Calculated properties

(021)-oriented Ag2 Ge1 S3 Te1 Zn1 surface in Cm, No. 8
functional: DFT (r2SCAN)
specific surface energy: 0.39 J/m²

(11-20)-oriented Ge1 La2 Mg1 O6 surface in R-3, No. 148
functional: DFT (r2SCAN)
specific surface energy: 1.23 J/m²

(11-22)-oriented Cd1 Sb2 surface in P-3m1, No. 164
functional: r²SCAN+D4
specific surface energy: 0.27 J/m²

Ga5 Pt3 Y2 in Cmc21, No. 36
functional: DFT (r2SCAN)
ΔHf: -0.97 eV atom⁻¹

CuIn2Se4 in I-4, (121) surface
functional: r²SCAN+rVV10
specific surface energy: 0.51 J/m²

Ca4SeS3 in Pm-3m
functional: Boltzmann equation in r²SCAN
r2SCAN BTE coherent share of κ_lat at 300 K: 1.99 %
max-to-min anisotropy ratio of the phonon thermal conductivity at 300 K from r²SCAN BTE calculations: 1.00
minimum over directions of the lattice thermal conductivity κl at 300 K from r2SCAN Boltzmann transport: 14.45 W/m·K
r2SCAN Boltzmann-equation mean phonon linewidth relative to frequency at 300 K: 0.89 %
lattice thermal conductivity (κxx + κyy + κzz)/3 at 300 K (r2SCAN, BTE): 14.45 W/m·K
mean phonon thermal conductivity κph at 300 K and 20 nm grain size calculated with the r2SCAN functional: 4.75 W/m·K

Ta2V3Si in P63/mmc
functional: DFT (r2SCAN)
modulus of rigidity (G): 77 GPa
elastic modulus (E): 205 GPa

Se1 Ta2 in P4/nmm, No. 129
functional: DFT-PBEsol
logarithmically averaged phonon energy ħω_log: 11.2 meV
λL (clean limit): 93 nm
coherence length ξ of the defect-free superconductor: 32 nm
superconducting gap anisotropy on the Fermi surface: 54 %
twice the first moment of the Eliashberg function α²F(ω): 169 meV²